Computed values

Formula & Symmetry & System & Theory & Result & measured \\
\hline
trigonal Ga$_{2}$AlP$_{2}$As & P3m1, No. 156 & - & DFT-PBEsol & a-axis length 3.902 Å; unit-cell edge length c 9.566 Å; ρ$_{calc}$ 3.993 g/cm³; average nearest-neighbor distance 2.373 Å; shortest center-to-vertex distance in the As coordination polyhedron 2.416 Å; maximum distance from As to its first-shell neighbors 2.448 Å & - \\
tetragonal TaNbO$_{4}$ & I4$_{1}$md, No. 109 & - & DFT-PBEsol & a-axis length 6.973 Å; unit-cell edge length c 5.760 Å; ρ$_{calc}$ 8.012 g/cm³; average nearest-neighbor distance 2.010 Å & - \\
orthorhombic CsCuCl$_{3}$ & C222$_{1}$, No. 20 & - & DFT-PBEsol & a-axis length 7.234 Å; cell parameter along the b axis 12.00 Å; unit-cell edge length c 11.86 Å; ρ$_{calc}$ 3.907 g/cm³; average nearest-neighbor distance 2.486 Å; shortest center-to-vertex distance in the Cl coordination polyhedron 2.208 Å & - \\
trigonal SrCeO$_{3}$ & P3m1, No. 156 & -3% biaxial strain parallel to (0001) & DFT-PBE & a-axis length 3.746 Å; unit-cell edge length c 6.272 Å; ρ$_{calc}$ 6.008 g/cm³; average nearest-neighbor distance 2.296 Å; shortest center-to-vertex distance in the Ce coordination polyhedron 2.182 Å; maximum distance from Ce to its first-shell neighbors 2.527 Å & unstrained SrCeO3 (monoclinic perovskite): density = 5.765 g/cm³ (theoretical density) \\
cubic PbZrO$_{3}$ & Pm$\bar{3}$m, No. 221 & at p = 5 GPa & DFT-PBEsol & a-axis length 4.103 Å; average nearest-neighbor distance 2.222 Å; ⟨d⟩ from the Zr site to its 6 NNs 2.052 Å & PbZrO3 (cubic, Pm-3m) at ambient pressure: a = 4.15 Å (573 K) \\
MgZn3O4 & Pm-3m & - & DFT-PBE & a-axis length 4.318 Å; ρ$_{calc}$ 5.866 g/cm³; average nearest-neighbor distance 2.159 Å & - \\
cubic ThFe$_{2}$ & Fd$\bar{3}$m, No. 227 & FM & DFT-PBEsol & a-axis length 7.245 Å; ρ$_{calc}$ 12.01 g/cm³; average nearest-neighbor distance 2.709 Å & - \\
monoclinic TiPtIr$_{2}$Si$_{4}$ & Pm, No. 6 & uniaxially strained by +1.5% along [001] & DFT-PBEsol & a-axis length 5.417 Å; cell parameter along the b axis 3.527 Å; unit-cell edge length c 6.203 Å; ρ$_{calc}$ 10.37 g/cm³; average nearest-neighbor distance 2.427 Å; shortest center-to-vertex distance in the Ir coordination polyhedron 2.362 Å & - \\
orthorhombic Co$_{2}$Ni$_{3}$Si$_{10}$ & Immm, No. 71 & -1% biaxial strain parallel to (001) & DFT-PBEsol & a-axis length 3.739 Å; cell parameter along the b axis 5.283 Å; unit-cell edge length c 19.03 Å; ρ$_{calc}$ 5.079 g/cm³; average nearest-neighbor distance 2.281 Å; shortest center-to-vertex distance in the Ni coordination polyhedron 2.291 Å & - \\
hcp Cu & - & - & DFT-PBE & a-axis length 2.558 Å; unit-cell edge length c 4.237 Å; ρ$_{calc}$ 8.790 g/cm³; average nearest-neighbor distance 2.558 Å & Cu (fcc, Fm-3m): density = 8.93 g/cm³ \\
trigonal KTmCoF$_{6}$ & P321, No. 150 & - & PBE+U & a-axis length 9.594 Å; unit-cell edge length c 5.605 Å & - \\
Cr2AlBi & P21 & under biaxial strain of +2% in the (001) plane & DFT (LDA) & a-axis length 5.020 Å; cell parameter along the b axis 5.156 Å; unit-cell edge length c 4.845 Å; ρ$_{calc}$ 9.006 g/cm³; average nearest-neighbor distance 2.533 Å; shortest center-to-vertex distance in the Bi coordination polyhedron 2.597 Å & - \\
trigonal PtSSe & P$\bar{3}$m1, No. 164 & P$\bar{3}$m1 chemical order, 25% hetero-pairs & PBE+D3(BJ) & a-axis length 3.674 Å; unit-cell edge length c 9.503 Å; ρ$_{calc}$ 9.152 g/cm³; average nearest-neighbor distance 2.450 Å & - \\
rhombohedral ScAlN$_{2}$ & R$\bar{3}$m, No. 166 & - & DFT-PBE & a-axis length 3.047 Å; unit-cell edge length c 29.78 Å; ρ$_{calc}$ 4.158 g/cm³; average nearest-neighbor distance 2.137 Å; shortest center-to-vertex distance in the Al coordination polyhedron 2.092 Å; maximum distance from Al to its first-shell neighbors 2.113 Å & - \\
monoclinic SiCO$_{4}$ & P2, No. 3 & - & DFT-PBEsol & a-axis length 4.951 Å; cell parameter along the b axis 4.378 Å; unit-cell edge length c 7.935 Å; ρ$_{calc}$ 3.016 g/cm³; average nearest-neighbor distance 1.443 Å; lattice parameter β (conventional cell) 91.25 deg & - \\
monoclinic Ti$_{3}$NbO$_{8}$ & P2/m, No. 10 & +3% biaxial strain parallel to (100) & DFT-PBE & a-axis length 4.543 Å; cell parameter along the b axis 3.072 Å; unit-cell edge length c 9.701 Å; ρ$_{calc}$ 4.471 g/cm³; average nearest-neighbor distance 1.988 Å; shortest center-to-vertex distance in the O coordination polyhedron 1.948 Å & - \\
NaSbSe2 & R-3m & - & DFT-PBEsol & a-axis length 4.088 Å; unit-cell edge length c 21.01 Å; ρ$_{calc}$ 4.960 g/cm³; average nearest-neighbor distance 2.905 Å & NaSbSe2 (β, NaCl type, high-temperature modification, Fm-3m): density = 4.68 g/cm³ (directly measured, not X-ray density) \\
orthorhombic In$_{2}$ClI & Amm2, No. 38 & +1.2% biaxial strain parallel to (001) & rVV10 & a-axis length 4.798 Å; cell parameter along the b axis 4.746 Å; unit-cell edge length c 12.33 Å; ρ$_{calc}$ 4.637 g/cm³; average nearest-neighbor distance 3.041 Å; shortest center-to-vertex distance in the In coordination polyhedron 2.861 Å & - \\
Zn3Al2Ge3N8 & Cmm2 & at 7.5 GPa & DFT-PBEsol & a-axis length 6.305 Å; cell parameter along the b axis 6.313 Å; unit-cell edge length c 8.724 Å; ρ$_{calc}$ 5.548 g/cm³; average nearest-neighbor distance 1.836 Å; shortest center-to-vertex distance in the N coordination polyhedron 1.773 Å & - \\
monoclinic Sc$_{5}$InN$_{6}$ & C2/m, No. 12 & - & DFT-PBEsol & a-axis length 16.48 Å; cell parameter along the b axis 3.188 Å; unit-cell edge length c 5.507 Å; ρ$_{calc}$ 5.152 g/cm³; average nearest-neighbor distance 2.217 Å; lattice parameter β (conventional cell) 109.3 deg & - \\
tetragonal Fe$_{12}$Pt$_{3}$Pd & I4/mmm, No. 139 & - & DFT-PBEsol & a-axis length 5.179 Å; unit-cell edge length c 14.74 Å; ρ$_{calc}$ 11.44 g/cm³; average nearest-neighbor distance 2.589 Å; shortest center-to-vertex distance in the Fe coordination polyhedron 2.589 Å; maximum distance from Fe to its first-shell neighbors 2.605 Å & - \\
TaSi5C6 & P3m1 & -1.6% biaxial strain in the (11-20) plane & DFT-r2SCAN & a-axis length 3.087 Å; unit-cell edge length c 15.39 Å; ρ$_{calc}$ 5.085 g/cm³; average nearest-neighbor distance 1.886 Å; shortest center-to-vertex distance in the Si coordination polyhedron 1.859 Å; maximum distance from Si to its first-shell neighbors 1.895 Å & - \\
monoclinic Tl$_{2}$BiSbTe$_{4}$ & C2/m, No. 12 & uniaxially strained by -0.75% along [100] & DFT-PBE & a-axis length 15.93 Å; cell parameter along the b axis 4.545 Å; unit-cell edge length c 7.863 Å; ρ$_{calc}$ 7.391 g/cm³; average nearest-neighbor distance 3.196 Å; shortest center-to-vertex distance in the Sb coordination polyhedron 3.111 Å & - \\
trigonal Al$_{3}$P$_{2}$As & P3m1, No. 156 & - & DFT-PBE & a-axis length 3.938 Å; unit-cell edge length c 19.41 Å; ρ$_{calc}$ 2.775 g/cm³; average nearest-neighbor distance 2.406 Å; shortest center-to-vertex distance in the As coordination polyhedron 2.439 Å; maximum distance from As to its first-shell neighbors 2.483 Å & - \\